Calculated properties

Task: estimate the DFT-r2SCAN result for CdZn4S4Se in No. 160.
Answer: length of lattice vector a 3.891 angstrom, c-axis lattice parameter 48.54 angstrom, crystal density 4.549 g/cm^3 and nearest-neighbor distance averaged over all atoms 2.370 angstrom

Q: What does rVV10 give for SnBrI3 in No. 4 (external pressure of 3 GPa)?
A: The length of lattice vector a is 6.731 angstrom, the lattice constant b is 6.626 angstrom, the c-axis lattice parameter is 8.044 angstrom, the crystal density is 5.363 g/cm^3, the nearest-neighbor distance averaged over all atoms is 2.635 angstrom and the minimum first-shell coordination distance d_min of Br is 2.512 angstrom.